First-principles data

## Ba2ZnSbN (P21/m)
r²SCAN+SOC results
remark: The undoped crystal's own electrons and holes change the coefficient by 10 μV/K or more up to 10¹⁸ per cm³ at 600 K and up to 10¹⁹ at 900 K, and the second set's often at heavier doping and lower temperature too. Those values hang on the gap, and on giving electrons and holes the same relaxation time. r2SCAN usually makes a gap too narrow. HSE06 gives these bands a gap of 0.96 eV
zero-doping Seebeck coefficient at 300 K in the third most conductive principal direction: -141 uV/K

## O6 Rh2 U1 (P4<sub>2</sub>/mnm)
HSE06+SOC results
remark: The electrons are so heavy that they may hop rather than move in bands, which the calculation assumes
thermopower S (undoped, T = 900 K): 863 uV/K

## anti-Ruddlesden-Popper Ca4Sb2O (I4/mmm)
HSE06+SOC results
thermoelectric power of the undoped crystal parallel to the a axis at 600 K: -375 uV/K
intrinsic Seebeck coefficient along the c axis at 600 K: 476 uV/K

## O1 Sn1 Sr1 Te1 (Pnma)
r²SCAN+SOC results
thermopower S (undoped, T = 600 K): 31 uV/K

## WSeS (tungsten sulfoselenide) (P-3m1)
r²SCAN+SOC results
remark: The undoped crystal's own electrons and holes change the coefficient by 10 μV/K or more up to 10¹⁸ per cm³ at 600 K and up to 10¹⁹ at 900 K, and the second set's often at heavier doping and lower temperature too. Those values hang on the gap, and on giving electrons and holes the same relaxation time. r2SCAN usually makes a gap too narrow. HSE06 gives these bands a gap of 0.96 eV
intrinsic Seebeck coefficient along the c axis at 600 K: 827 uV/K
intrinsic Seebeck coefficient along the c axis at 900 K: 530 uV/K

## ordered SnTe<sub>0.25</sub>S<sub>0.75</sub> (Pm)
HSE06+SOC results
intrinsic S(300 K) along the σ<sub>max</sub> axis: 903 uV/K
intrinsic Seebeck coefficient along the second most conductive axis at 300 K: -415 uV/K

## C<sub>12</sub>H<sub>2</sub>AgBr<sub>2</sub>N<sub>4</sub> (P-1)
HSE06+SOC results
thermopower S (undoped, T = 300 K): -8 uV/K

## PtN2S2 (C2/m)
r²SCAN+SOC results
thermopower S (undoped, T = 900 K): -637 uV/K

## SiTe<sub>2</sub> (silicon ditelluride) (P2<sub>1</sub>/c)
r²SCAN+SOC results
remark: The undoped crystal's own electrons and holes change the coefficient by 10 μV/K or more up to 10¹⁸ per cm³ at 900 K, and the second set's often at heavier doping and lower temperature too. Those values hang on the gap, and on giving electrons and holes the same relaxation time. r2SCAN usually makes a gap too narrow. HSE06 gives these bands a gap of 1.17 eV
intrinsic Seebeck coefficient along the second most conductive axis at 900 K: -45 uV/K
zero-doping Seebeck coefficient at 600 K in the third most conductive principal direction: -47 uV/K

## Ba3Bi2MgO9 (P-3m1)
HSE06+SOC results
thermopower S (undoped, T = 600 K): -500 uV/K
thermopower S (undoped, T = 900 K): -326 uV/K

## Ba2MgAs2 (Cmc21)
HSE06+SOC results
thermopower S (undoped, T = 600 K): -380 uV/K

## hexagonal Ge2Sb2Te5 (P-3m1)
r²SCAN+SOC results
remark: The undoped crystal's own electrons and holes change the coefficient by 10 μV/K or more up to 10¹⁹ per cm³ at 300 K, up to 10²⁰ at 600 K and up to 10²⁰ at 900 K, and the second set's often at heavier doping and lower temperature too. Those values, of which some even have their sign reversed, hang on the gap, and on giving electrons and holes the same relaxation time. r2SCAN usually makes a gap too narrow
thermoelectric power of the undoped crystal parallel to the a axis at 600 K: 15 uV/K
thermoelectric power of the undoped crystal parallel to the a axis at 900 K: -8 uV/K
intrinsic Seebeck coefficient along the c axis at 600 K: 9 uV/K
intrinsic Seebeck coefficient along the c axis at 900 K: -16 uV/K

## Al2 Ga1 Te3 (C2/m)
r²SCAN+SOC results
intrinsic S(900 K) along the σ<sub>max</sub> axis: -114 uV/K

## Sb2 Se2 Te1 (R3m)
r²SCAN+SOC results
remark: The undoped crystal's own electrons and holes change the coefficient by 10 μV/K or more up to 10¹⁹ per cm³ at 600 K and up to 10²⁰ at 900 K, and the second set's often at heavier doping and lower temperature too. Those values hang on the gap, and on giving electrons and holes the same relaxation time. r2SCAN usually makes a gap too narrow. HSE06 gives these bands a gap of 0.32 eV
thermoelectric power of the undoped crystal parallel to the a axis at 900 K: 9 uV/K

## hexagonal indium zinc sulfide (P-3m1)
r²SCAN+SOC results
remark: The undoped crystal's own electrons and holes change the coefficient by 10 μV/K or more up to 10¹⁹ per cm³ at 600 K and up to 10²⁰ at 900 K, and the second set's often at heavier doping and lower temperature too. Those values, of which some even have their sign reversed, hang on the gap, and on giving electrons and holes the same relaxation time. r2SCAN usually makes a gap too narrow. HSE06 gives these bands a gap of 1.00 eV
intrinsic Seebeck coefficient along the c axis at 300 K: -834 uV/K
intrinsic Seebeck coefficient along the c axis at 600 K: -379 uV/K
intrinsic Seebeck coefficient along the c axis at 900 K: -224 uV/K

## N4 Ti2 Zr1 (Cmcm)
r²SCAN+SOC results
remark: The undoped crystal's own electrons and holes change the coefficient by 10 μV/K or more up to 10²¹ per cm³ at 300 K, up to 10²¹ at 600 K and up to 10²¹ at 900 K, and the second set's often at heavier doping and lower temperature too. Those values hang on the overlap, and on giving electrons and holes the same relaxation time. r2SCAN can close a real gap. HSE06 gives these bands no gap
thermopower S (undoped, T = 600 K): 4 uV/K
thermopower S (undoped, T = 900 K): 5 uV/K

## Au1 Cl1 Te2 (Cmcm)
HSE06+SOC results
thermopower S (undoped, T = 300 K): 6 uV/K

## Au1 Co1 S2 (P6<sub>3</sub>/mmc)
r²SCAN+SOC results
remark: The undoped crystal's own electrons and holes change the coefficient by 10 μV/K or more up to 10¹⁹ per cm³ at 600 K and up to 10²⁰ at 900 K, and the second set's often at heavier doping and lower temperature too. Those values, of which some even have their sign reversed, hang on the gap, and on giving electrons and holes the same relaxation time. r2SCAN usually makes a gap too narrow. HSE06 gives these bands a gap of 1.17 eV
thermopower S (undoped, T = 900 K): -173 uV/K

## SrCa2PN (P4/mmm)
HSE06+SOC results
thermopower S (undoped, T = 600 K): -215 uV/K
thermopower S (undoped, T = 900 K): -170 uV/K

## CaTiS<sub>3</sub> (calcium titanium sulfide) (Pnma)
r²SCAN+SOC results
remark: The undoped crystal's own electrons and holes change the coefficient by 10 μV/K or more up to 10¹⁸ per cm³ at 600 K and up to 10¹⁹ at 900 K, and the second set's often at heavier doping and lower temperature too. Those values, of which some even have their sign reversed, hang on the gap, and on giving electrons and holes the same relaxation time. r2SCAN usually makes a gap too narrow. HSE06 gives these bands a gap of 1.00 eV
thermopower S (undoped, T = 300 K): 14 uV/K

## Ag<sub>2</sub>O<sub>3</sub> (disilver trioxide) (Fdd2)
HSE06+SOC results
thermoelectric power of the undoped crystal parallel to the a axis at 900 K: -755 uV/K
undoped thermopower at 900 K with ∇T along b: -760 uV/K
intrinsic Seebeck coefficient along the c axis at 900 K: -742 uV/K

## Cu2 Hf1 Se3 (C2/m)
r²SCAN+SOC results
remark: The undoped crystal's own electrons and holes change the coefficient by 10 μV/K or more up to 10¹⁸ per cm³ at 600 K and up to 10¹⁹ at 900 K, and the second set's often at heavier doping and lower temperature too. Those values, of which some even have their sign reversed, hang on the gap, and on giving electrons and holes the same relaxation time. r2SCAN usually makes a gap too narrow
zero-doping Seebeck coefficient at 300 K in the third most conductive principal direction: -187 uV/K
zero-doping Seebeck coefficient at 600 K in the third most conductive principal direction: -105 uV/K
zero-doping Seebeck coefficient at 900 K in the third most conductive principal direction: 7 uV/K

## Ba5 Sr1 Te6 (C2/m)
HSE06+SOC results
intrinsic S(900 K) along the σ<sub>max</sub> axis: -328 uV/K
intrinsic Seebeck coefficient along the second most conductive axis at 900 K: -317 uV/K
zero-doping Seebeck coefficient at 900 K in the third most conductive principal direction: -288 uV/K

## As3 Mg2 Sr2 (C2/m)
r²SCAN+SOC results
remark: The undoped crystal's own electrons and holes change the coefficient by 10 μV/K or more up to 10¹⁸ per cm³ at 600 K and up to 10¹⁹ at 900 K, and the second set's often at heavier doping and lower temperature too. Those values hang on the gap, and on giving electrons and holes the same relaxation time. r2SCAN usually makes a gap too narrow. HSE06 gives these bands a gap of 1.00 eV
thermopower S (undoped, T = 300 K): -11 uV/K